With r2SCAN, we obtain for a B3V(001) slab (space group C2/m, #12) (outermost layer B, subsurface V) an electron work function of 4.61 eV. With r²SCAN with HSE06 band edges, we obtain for substitutional S on the O site in Cs3IO5 (space group Cmcm, #63) (8g (0.19, 0.75, 0.25)) (remark: further charges may be stable) a no. of unpaired e⁻ (charge +1) of 1 and a no. of unpaired e⁻ (charge 0) of 0.00.